DFT results

- Sn2Mg (space group P-62m, hexagonal), Au substitutional on Mg, 1 in 12: HSE06 (remark: doubtful: it includes the strain energy of another functional's geometry) energy of substitution -0.03 eV
- Sc2NbPt9 (space group P4/mmm), Ir substituting for Pt (site 2 of 4), 1 in 18: r²SCAN energy of substitution 0.78 eV
- Ge8SiC (space group Imm2, orthorhombic), Sb substitutional on Si, 1 in 5: HSE06 (remark: doubtful: it includes the strain energy of another functional's geometry) energy of substitution 0.89 eV
- Pb2SeTe (space group P2/m), Sb substituting for Se (site 2 of 2), 1 in 6: PBEsol energy of substitution 1.57 eV
- InZnRbAs2 (space group C2/m, monoclinic), Ga substitutional on Zn, 1 in 6: HSE06 (remark: doubtful) energy of substitution 0.64 eV
- YAP (yttrium monoaluminate), C substitutional on O (5-fold site), 1 in 24: r²SCAN energy of substitution 9.34 eV
- SiBi4Te7 (space group P-3m1, trigonal), Sb substitutional on Bi (site 1 of 2), 1 in 16: rVV10 energy of substitution 0.23 eV
- YSeF (yttrium selenide fluoride) (space group P21/m, monoclinic), I substitutional on Se (site 4 of 4), 1 in 16: PBEsol energy of substitution 1.44 eV
- ScMg4Ca3 (space group P4/mmm, tetragonal), Na substitutional on Ca (next to 5 Ca, 8 Mg and 1 Sc), 1 in 12: PBEsol energy of substitution 0.59 eV
- Cd2GeAs4 (space group Pnma, orthorhombic), Al substitutional on Ge, 1 in 4: PBEsol energy of substitution -0.26 eV
- WY3O7 (space group C2221, orthorhombic), N substitutional on O (site 2 of 5), 1 in 28: BEEF-vdW (remark: doubtful: it includes the strain energy of another functional's geometry) energy of substitution 1.82 eV
- IrO2 (iridium(IV) oxide) (space group P42/mnm, tetragonal), Ca substitutional on Ir, 1 in 8: r²SCAN energy of substitution -3.07 eV
- Ti3Ir2In3 (space group P-62m), Nb substituting for Ti, 1 in 9: SOGGA (remark: doubtful: it includes the strain energy of another functional's geometry) energy of substitution 0.80 eV
- ordered Cd0.4Zn0.6O (space group Imm2, orthorhombic), Cu substitutional on Zn (site 1 of 2), 1 in 9: HSE06 energy of substitution 2.29 eV
- BaSi2 (space group P6/mmm), Ca substituting for Ba, 1 in 12: N12 energy of substitution 0.44 eV
- alpha-iron disilicide, Al substitutional on Si, 1 in 36: PBEsol energy of substitution -0.03 eV